crystal, symmetry, functional, Ba₂SrNBi–Ba₂CaNBi mixing energy (P4/mmm endmembers as reference) [meV/atom]
Ba8Sr3CaN4Bi4, I4/mmm, PBEsol, 0.428
Ba₄SrCaN₂Bi₂, Cmmm, PBEsol, -2.538